{"formula": "inverse spinel magnesium gallium oxide", "sg": "Imma", "case": "-2.4% uniaxial strain along [010]", "xc": "HSE06@PBE", "computed minimum direct band gap [eV]": 4.569}